Na6Si2O7 (P1, #1) | DFT-r2SCAN | formation energy: -2.34 eV/atom [expt.: Na6Si2O7 (phase not stated): formation enthalpy -3583 kJ/mol, or -2.4755 eV/atom (298 K)]
Ca16Pd3SnO24 (R-3, #148) | DFT-r2SCAN | formation energy: -2.61 eV/atom
Ta4Ni2C (Fd-3m, #227) | DFT-r2SCAN | formation energy: -0.47 eV/atom
LaAuAs2 (Fmm2, #42) | DFT-r2SCAN | formation energy: -0.92 eV/atom
K2Ag4Se3 (C2/m, #12) | DFT-PBE | formation energy: -0.52 eV/atom
K3PdP2I (Cmcm, #63) | r²SCAN+rVV10 | formation energy: -0.90 eV/atom
Cs2VMoF6 (P-3m1, #164) | r²SCAN+U | formation energy: -2.68 eV/atom
Cs2Zn3N2S (P-1, #2) | DFT-r2SCAN | formation energy: -0.40 eV/atom
Cs2CuS2 (I4/mmm) | DFT-r2SCAN | formation energy: -0.85 eV/atom
AlVO4 (P2/c, #13), no spin | DFT-r2SCAN | formation energy: -2.80 eV/atom
LuPaO4 (Pmmn, #59) | DFT-r2SCAN | formation energy: -3.96 eV/atom
Sc4Rh7Si6 (Im-3m, #229) | DFT-PBE | formation energy: -1.06 eV/atom
MnFePt2 (Pmmm, #47) | DFT-r2SCAN | formation energy: -0.54 eV/atom
NiBe (P213, #198) | DFT-r2SCAN | formation energy: -0.29 eV/atom
Zr2Zn (I4/mmm, #139) | DFT-r2SCAN | formation energy: -0.20 eV/atom
LiMgPt2 (P4/mmm, #123), no spin | DFT-r2SCAN | formation energy: -0.74 eV/atom